bare GeO2 rutile (110), etch step *GeBr2 + HBr(g) → *GeBr2-Br + H (on 1 O) (HBr splitting its H-Br bond; once the site has reacted with 2 HBr), lateral cell size: 1.07 nm² by r2SCAN+rVV10 (remark: not checked against measurements; other bonds change too; sensitive to the slab's thickness; the product isn't quite the equation's) -> reaction energy (from the separated reactants to the product) 0.20 eV